Calculations on NaVO2(IO3)2·H2O (P21) with r2SCAN+rVV10 shifted to the HSE06 gap yield an index of refraction along b at a wavelength of 589 nm of 1.96, a refractive index at 589 nm nearly parallel to a* of 2.04 and a principal refractive index at 589 nm (axis inclined 5° to c) of 2.11.
With DFT (r2SCAN), we obtain for Ca₂PdAuP₂ (calcium palladium gold phosphide) (P6̄m2, #187) an average Bader charge of Ca of 1.47 e, an average Bader charge of Pd of -0.60 e, an average Bader charge of Au of -0.66 e and an average Bader charge of P of -0.84 e.